crystal; space group; method; result
monoclinic NbKOBr2Cl2; C2; r2SCAN+rVV10; volume 25.5 Å³ per atom
orthorhombic FeCr2C2; Cmcm; r2SCAN; resistivity times mean free path along worst axis 25.0 ×10⁻¹⁶ Ω m²
tetragonal InPd4Sr2Si3; P-4m2; r2SCAN; "width of hyperbolic range 0.00 eV; mean interband ε2 from 800 to 2500 nm 38"
orthorhombic VLi2Br4; Cmmm; r2SCAN+U; "Neel temperature 7.1 K; mean field temperature 21 K; Curie Weiss temperature -24 K; magnon bandwidth 3.5 meV; fastest magnon speed 2.0 km/s; slowest magnon speed 0.46 km/s"